formula, symmetry, theory, result
cesium rubidium niobium chloride (CsRbNbCl6), P-31c, r²SCAN+rVV10, Rb quadrupolar coupling constant CQ (absolute value) 8.23 MHz; highest ν_NQR(Rb) 4.12 MHz; electric field gradient Vzz at Nb 14.7 ×10²¹ V/m²; EFG asymmetry parameter η at the Nb site 0.07; Nb quadrupolar coupling constant CQ (absolute value) 114 MHz; highest ν_NQR(Nb) 19.0 MHz
C18H12CuKN2O2, P-1, r²SCAN+rVV10, Cu quadrupolar coupling constant CQ (absolute value) 33.5 MHz; highest ν_NQR(Cu) 17.9 MHz
Ag-Zn-In compound Ag8Zn2In, C2/m, r2SCAN, In quadrupolar coupling constant CQ (absolute value) 62.6 MHz; highest ν_NQR(In) 10.2 MHz
ScZrPTe, R3m, r2SCAN, Zr quadrupolar coupling constant CQ (absolute value) 2.45 MHz; highest ν_NQR(Zr) 0.734 MHz; electric field gradient Vzz at P 0.37 ×10²¹ V/m²; EFG asymmetry parameter η at the P site 0.00; electric field gradient Vzz at Te 6.54 ×10²¹ V/m²; EFG asymmetry parameter η at the Te site 0.00
La3CrWO6S3, P63/m, r2SCAN, Cr quadrupolar coupling constant CQ (absolute value) 3.29 MHz; highest ν_NQR(Cr) 1.65 MHz; electric field gradient Vzz at W -48.6 ×10²¹ V/m²; EFG asymmetry parameter η at the W site 0.00; electric field gradient Vzz at O 3.72 ×10²¹ V/m²; EFG asymmetry parameter η at the O site 0.87
thallium lanthanum silver sulfide (TlLa2AgS4), Cmcm, r²SCAN+rVV10, La quadrupolar coupling constant CQ (absolute value) 15.3 MHz; highest ν_NQR(La) 3.17 MHz
MgCoB, P4/nmm, r2SCAN, Co quadrupolar coupling constant CQ (absolute value) 22.9 MHz; highest ν_NQR(Co) 4.92 MHz; electric field gradient Vzz at B 0.70 ×10²¹ V/m²; EFG asymmetry parameter η at the B site 0.00; B quadrupolar coupling constant CQ (absolute value) 0.692 MHz; highest ν_NQR(B) 0.346 MHz
lithium iridium germanide (LiIrGe), P4/nmm, r2SCAN, Ge quadrupolar coupling constant CQ (absolute value) 18.1 MHz; highest ν_NQR(Ge) 3.02 MHz
lithium magnesium aluminum hydride (LiMgAlH6), P42nm, r2SCAN, Mg quadrupolar coupling constant CQ (absolute value) 2.80 MHz; highest ν_NQR(Mg) 0.780 MHz; electric field gradient Vzz at Al -0.66 ×10²¹ V/m²; EFG asymmetry parameter η at the Al site 0.38; Al quadrupolar coupling constant CQ (absolute value) 2.34 MHz; highest ν_NQR(Al) 0.682 MHz
Sc-Ru-Ga compound Sc2Ru2Ga, Immm, r2SCAN, Ru quadrupolar coupling constant CQ (absolute value) 101 MHz; highest ν_NQR(Ru) 29.9 MHz; electric field gradient Vzz at Ga 14.2 ×10²¹ V/m²; EFG asymmetry parameter η at the Ga site 0.61; Ga quadrupolar coupling constant CQ (absolute value) 58.6 MHz; highest ν_NQR(Ga) 31.1 MHz
Zr-V-Sn compound ZrV6Sn4, R-3m, r2SCAN, V quadrupolar coupling constant CQ (absolute value) 6.75 MHz; highest ν_NQR(V) 1.44 MHz
strontium calcium lanthanum oxide (Sr2CaLaO4), P2/m, r2SCAN, La quadrupolar coupling constant CQ (absolute value) 32.5 MHz; highest ν_NQR(La) 6.68 MHz
Ti3Ta3N, Fd-3m, r2SCAN, N quadrupolar coupling constant CQ (absolute value) 0.160 MHz; highest ν_NQR(N) 0.120 MHz
Ba3CuSb2O9, C2/m, r²SCAN+U, Sb quadrupolar coupling constant CQ (absolute value) 66.7 MHz; highest ν_NQR(Sb) 17.7 MHz
La-Co-Al compound LaCoAl, P21/c, r2SCAN, Co quadrupolar coupling constant CQ (absolute value) 112 MHz; highest ν_NQR(Co) 23.9 MHz; electric field gradient Vzz at Al -4.74 ×10²¹ V/m²; EFG asymmetry parameter η at the Al site 0.78; Al quadrupolar coupling constant CQ (absolute value) 16.8 MHz; highest ν_NQR(Al) 4.61 MHz
HfPdAl2, P4/mmm, r2SCAN, Pd quadrupolar coupling constant CQ (absolute value) 20.7 MHz; highest ν_NQR(Pd) 6.21 MHz; electric field gradient Vzz at Al -1.12 ×10²¹ V/m²; EFG asymmetry parameter η at the Al site 0.00; Al quadrupolar coupling constant CQ (absolute value) 3.96 MHz; highest ν_NQR(Al) 1.19 MHz